Simulation summary

[r²SCAN] CaRuSi in P4/nmm: magnetic moment = 0.00 μB/atom